First-principles data

Hf6CoZn2 (P-62m, #189) by MACE-MPA-0 (machine-learned potential) -> elastic constant C44 53.98 GPa, Poisson's ratio (Hill) 0.329
AgCu6 (R-3, #148) by PET-MAD-S 1.6 (machine-learned potential) -> elastic constant C44 35.67 GPa, Poisson's ratio (Hill) 0.349, longitudinal sound velocity vl (polycrystalline) 4.412 km s⁻¹, polycrystalline shear wave velocity 2.124 km s⁻¹, Debye temperature ΘD from the average sound velocity 307.5 K
Cu2HgSiS4 (I-42m, #121) by MACE-MPA-0 (machine-learned potential) -> elastic constant C44 33.96 GPa, Poisson's ratio (Hill) 0.344, longitudinal sound velocity vl (polycrystalline) 4.489 km s⁻¹, polycrystalline shear wave velocity 2.188 km s⁻¹, Debye temperature ΘD from the average sound velocity 270.5 K
TiTa2Mo6 (P-31m, #162) by PET-MAD-S 1.6 (machine-learned potential) -> elastic constant C44 92.08 GPa, Poisson's ratio (Hill) 0.300, longitudinal sound velocity vl (polycrystalline) 5.128 km s⁻¹, polycrystalline shear wave velocity 2.741 km s⁻¹, Debye temperature ΘD from the average sound velocity 360.3 K
In3AlAs2Sb2 (R3m, #160) by SevenNet-l3i5+D3(BJ) (machine-learned potential) -> elastic constant C44 13.99 GPa, Poisson's ratio (Hill) 0.350, Vickers hardness predicted by an empirical model 2.476 GPa
Cs2SnF6 (Fm-3m, #225) by DFT-r2SCAN -> elastic constant C44 5.94 GPa, Poisson's ratio (Hill) 0.331
Ca4Ir (I41/amd, #141) by PET-MAD-S 1.6 (machine-learned potential) -> elastic constant C44 17.38 GPa, Poisson's ratio (Hill) 0.259, longitudinal sound velocity vl (polycrystalline) 3.913 km s⁻¹, polycrystalline shear wave velocity 2.232 km s⁻¹, Debye temperature ΘD from the average sound velocity 228.9 K
Cu2TlAlS4 (I-4) by MACE-MPA-0+D3(BJ) (machine-learned potential) -> elastic constant C44 33.77 GPa, ω_max(Γ) of the simulation cell 401.5 cm⁻¹, Poisson's ratio (Hill) 0.362, longitudinal sound velocity vl (polycrystalline) 4.591 km s⁻¹, polycrystalline shear wave velocity 2.135 km s⁻¹, Debye temperature ΘD from the average sound velocity 264.2 K
MgSnP (P4/nmm, #129) by SevenNet-0 (machine-learned potential) -> elastic constant C44 5.46 GPa, Poisson's ratio (Hill) 0.351, longitudinal sound velocity vl (polycrystalline) 3.508 km s⁻¹, polycrystalline shear wave velocity 1.680 km s⁻¹, Debye temperature ΘD from the average sound velocity 187.4 K
Y2Pt2In (P4/mbm) by PET-MAD-S 1.6 (machine-learned potential) -> elastic constant C44 45.05 GPa, Poisson's ratio (Hill) 0.335, longitudinal sound velocity vl (polycrystalline) 3.642 km s⁻¹, polycrystalline shear wave velocity 1.816 km s⁻¹, Debye temperature ΘD from the average sound velocity 216.3 K
Fe4Pt3Ni (P4/mmm) by EAM (force field) -> elastic constant C44 94.26 GPa, Poisson's ratio (Hill) 0.378, longitudinal sound velocity vl (polycrystalline) 4.186 km s⁻¹, polycrystalline shear wave velocity 1.854 km s⁻¹, Debye temperature ΘD from the average sound velocity 269.4 K
Hf2VGe2 (P4/mbm, #127) by PET-OMat-S (machine-learned potential) -> elastic constant C44 111.4 GPa, ω_max(Γ) of the simulation cell 273.4 cm⁻¹, Poisson's ratio (Hill) 0.253, longitudinal sound velocity vl (polycrystalline) 4.968 km s⁻¹, polycrystalline shear wave velocity 2.857 km s⁻¹, Debye temperature ΘD from the average sound velocity 364.3 K
Ta4MoC4 (I4/m) by PET-OMAD-S (machine-learned potential) -> elastic constant C44 119.4 GPa, Poisson's ratio (Hill) 0.270, longitudinal sound velocity vl (polycrystalline) 5.872 km s⁻¹, polycrystalline shear wave velocity 3.297 km s⁻¹, Debye temperature ΘD from the average sound velocity 481.4 K
Pb2SnS2Se (P-3m1, #164) by DFT-PBEsol -> elastic constant C44 50.46 GPa, Poisson's ratio (Hill) 0.264, longitudinal sound velocity vl (polycrystalline) 3.727 km s⁻¹, polycrystalline shear wave velocity 2.110 km s⁻¹, Debye temperature ΘD from the average sound velocity 236.2 K
LaPdAuAg (R3m, #160) by PET-OMat-S (machine-learned potential) -> elastic constant C44 22.86 GPa, Poisson's ratio (Hill) 0.366, longitudinal sound velocity vl (polycrystalline) 3.190 km s⁻¹, polycrystalline shear wave velocity 1.468 km s⁻¹, Debye temperature ΘD from the average sound velocity 174.1 K
Ge2Si5C (I-4, #82) by PET-MAD-S 1.6 (machine-learned potential) -> elastic constant C44 86.76 GPa, Poisson's ratio (Hill) 0.224, Vickers hardness predicted by an empirical model 10.44 GPa, longitudinal sound velocity vl (polycrystalline) 7.442 km s⁻¹, polycrystalline shear wave velocity 4.436 km s⁻¹, Debye temperature ΘD from the average sound velocity 562.2 K